First-principles data

Calculations on chalcopyrite CuBSe2 (I-42d) with SOGGA11 yield a lowest Γ-point phonon frequency excluding acoustic modes (imaginary reported as negative) of 59.47 1/cm.

With DFT-PBEsol, we obtain for ordered Ga0.25Al0.75N (P3m1) (-0.75% uniaxial strain parallel to [0001]) a mean atomic volume of 10.7 Å^3/atom.

Calculations on Cu2InSb2 (P-3m1) with OFR2 yield a mean atomic volume of 21.7 Å^3/atom.

Calculations on Lu4C2SbAs (P-6m2) with MS-PBEl yield a mean atomic volume of 19.3 Å^3/atom.

Calculations on LaCdSi2 (P-3m1) with DFT-r2SCAN (remark: without LO-TO splitting) yield a highest-frequency Γ mode without LO–TO splitting of 284 1/cm.

Calculations on Ba2ZnO3 (Immm) (on the lattice of Sr2ZnO3) with HSE12s yield a calculated smallest valence-to-conduction band gap at the same k-point of 1.889 eV.

With BEEF-vdW, we obtain for MgTl2Se4 (R-3m) a formation energy per atom of -0.46 eV atom⁻¹.

Calculations on IrRuGe4 (P4/mmm) with DFT-r2SCAN yield a lowest Γ-point phonon frequency excluding acoustic modes (imaginary reported as negative) of 80.36 1/cm.

Calculations on LaCuAuGe2 (I-4m2) with DFT-r2SCAN yield a room-temperature resistivity of 26.7 uOhm cm.

Calculations on Ca2InSbO6 (C2/m) (-1.6% equibiaxial strain in (100)) with DFT-PBEsol (remark: without LO-TO splitting) yield a highest-frequency Γ mode without LO–TO splitting of 745 1/cm.

With HSEsol, we obtain for TiAu5 (Cmmm) (at 15 GPa) a mean atomic volume of 15.6 Å^3/atom.

Calculations on InAlB2Sb3P (Pmm2) with DFT-PBEsol yield a formation energy per atom of 0.26 eV atom⁻¹.

With MACE-MPA-0+D3(BJ) (machine-learned potential), we obtain for ordered Mg0.25Hg0.75Se0.25Te0.75 (Cm) an elastic-constant Debye temperature TD of 139.3 K.

Calculations on KBrCl2 (R-3m) with vdW-DF-cx yield a calculated VBM–CBM gap of 1.97 eV.

Calculations on Li4OBr2 (I4/mmm) with DFT-r2SCAN yield a length of lattice vector a of 3.914 Å, a c of 13.73 Å, a volumetric mass density of 3.215 g/cc and an average nearest-neighbor distance of 2.160 Å.

With PET-MAD-S 1.6 (machine-learned potential), we obtain for CsClF (I4/mmm) a mean atomic volume of 28.8 Å^3/atom.